Within DFT-PBEsol, CuAu-I ordered InGaAs2 in P-4m2 is found to have a volume of 25.8 Å3/atom.